Computed values

## Pb2HfTiO6 (Fm-3m), +2.25% biaxial strain in the (001) plane
r2SCAN meta-GGA results
energy relative to the unstrained cell: 14.14 meV/atom
mean in-plane stress, positive in tension: 7.641 GPa